Calculated properties

| crystal | space group | system | method | remark | result | lab value |
|---|---|---|---|---|---|---|
| monoclinic Pb<sub>3</sub>TeO<sub>4</sub>I<sub>2</sub> | No. 5 | - | r²SCAN+rVV10 | - | calculated widest gap near the Fermi level 2.103 eV; calculated gap between filled and empty levels 2.103 eV | - |
| HfTaB4 | P6/mmm | (11-20) surface, 7.8 Å film | PBEsol | - | surface energy 3.17 J/m² | - |
| triclinic W<sub>2</sub>O<sub>3</sub>I<sub>2</sub>Br<sub>2</sub> | No. 1 | - | TM | doubtful: it includes the strain energy of another functional's geometry | formation energy -1.24 eV per atom | - |
| hexagonal silver fluoride | No. 194 | - | r²SCAN | - | calculated smallest direct gap 0.717 eV | AgF (Fm-3m): smallest direct gap = 4.63 eV (single crystal, direct transition at zone centre) |
| hexagonal HfZr<sub>2</sub>N<sub>3</sub> | No. 187 | neutral zirconium vacancy defect (site 3 of 3), 48 atoms per supercell | r²SCAN | - | mean outward shift of the defect site's first shell of neighbours 0.095 Å; largest shift of a host atom 0.096 Å | - |
| orthorhombic ordered Sn<sub>0.5</sub>Si<sub>0.5</sub>O<sub>2</sub> | No. 65 | bromine dopant on an oxygen site (3-fold site), sublattice concentration 1/16 | r²SCAN | - | calculated widest gap near the Fermi level 1.196 eV; calculated gap between filled and empty levels 0.000 eV | - |
| tetragonal potassium magnesium chloride | No. 127 | - | HSE06 | - | calculated widest gap near the Fermi level 6.003 eV; calculated gap between filled and empty levels 6.003 eV | - |
| HfRuNiSi2 | I-4m2 | (100) surface, 7.6 Å film | r²SCAN+rVV10 | doubtful: it includes the strain energy of another functional's geometry | surface energy 2.74 J/m² | - |